DFT results

According to r2SCAN+rVV10, a Zr3O(11-23)/InP(110) stack (remark: this method failed a lab check: work of separation) has a work of separation (WoS) of 2.77 J m⁻².
At the r2SCAN+rVV10 level, the LiYF4(101)/Ce(001) interface (remark: this method failed a lab check: a work of adhesion's change between two substrates) shows an interfacial cleavage energy of 0.690 J m⁻², a work of adhesion W_ad (at most 2γ_metal) of 0.693 J m⁻² and a Young's contact angle of 122 °.
At the r2SCAN+rVV10 level, an In(101)/KInTe2(100) stack (remark: this method failed a lab check: work of separation) shows a work of separation (WoS) of 0.305 J m⁻².
At the r2SCAN+rVV10 with HSE06 band edges level, Li2CN2(101) contacted by Bi(01-12) (remark: this method failed a lab check: a barrier's change between two metals on one substrate) shows an electron injection barrier of 3.25 eV and a hole injection barrier of 1.67 eV.
At the r2SCAN+rVV10 level, a GeSe(100)/Ba3P4(010) stack shows a work of separation (WoS) of 0.646 J m⁻², a shortest distance across the interface of 2.47 Å and an interface dipole of 1.37 eV.
At the r2SCAN+rVV10 with HSE06 band edges level, Cu2ZnSnS4(001) covered by La2Sn2O7(100) shows an E_v(La2Sn2O7) - E_v(Cu2ZnSnS4) of -1.87 eV and an E_c(La2Sn2O7) - E_c(Cu2ZnSnS4) of 1.24 eV.
According to r2SCAN+rVV10, a Ni3Sn4(100)/Ir2Si(001) stack has a work of separation (WoS) of 3.55 J m⁻², a shortest distance across the interface of 2.44 Å and a ΔΦ (Ni3Sn4 relative to Ir2Si) of -0.886 eV.
At the r2SCAN+rVV10 level, a MgPd(100)/ThS2(001) stack, coincidence cell 4 shows a shortest distance across the interface of 2.37 Å and an interface dipole of 0.509 eV.